| Crystal | Space group | System | Theory | Remark | Surface energy [J/m²] | experiment |
|---|---|---|---|---|---|---|
| LaThCo4B4 | Cmmm, #65 | (0 1 0) slab, spin-unpolarized | DFT (r2SCAN) | - | 1.8 | - |
| TcTe2O6 | I4cm, #108 | (1 1 1) slab | DFT (r2SCAN) | may be polar | 0.7 | - |
| gallium arsenide | - | (3 3 1) slab | DFT (r2SCAN) | may be polar | 1.0 | GaAs (F-43m): surface energy = 0.87 J/m² ((110) face, fracture energy, fracture experiments) |
| Nb2W3Mo4 | P-3m1, #164 | (01-16) slab | DFT (r2SCAN) | - | 3.3 | - |
| Mn3ZnN antiperovskite | - | (1 0 0) slab | DFT (r2SCAN) | - | 1.3 | - |
| Cu3ZnTe4 | P3m1 | (01-11) surface | r2SCAN+rVV10 | - | 0.4 | - |
| Fe13Si2 | P-1, #2 | (1 -1 0) slab | DFT (r2SCAN) | - | 2.5 | - |
| BaSrCa2Si2 | Pmn21, #31 | (0 2 1) slab | DFT (r2SCAN) | - | 0.7 | - |
| Pt2ThO4 | I41/a, #88 | (2 1 1) slab | DFT (r2SCAN) | - | 1.2 | - |
| LaNiSb | F-43m, #216 | (3 1 0) slab, spin-unpolarized | DFT (r2SCAN) | - | 1.0 | - |
| Li3YMn2Zr2N6 | Cm, #8 | (1 3 1) slab | DFT (r2SCAN) | - | 1.0 | - |
| LiAgF4 | C2/m, #12 | (1 1 0) slab | DFT (r2SCAN) | - | 0.3 | - |
| MgBe2H6 | C2/c | (011) surface | DFT (r2SCAN) | - | 0.4 | - |
| TaMoC | C2/m, #12 | (2 0 1) slab | DFT (r2SCAN) | - | 3.0 | - |
| Ba4Ni2ScRuO12 | R3m, #160 | (10-14) slab | r2SCAN+U | may be polar | 1.2 | - |
| silver chromium disulfide | P63mc, #186 | (10-10) slab | DFT (r2SCAN) | - | 0.6 | - |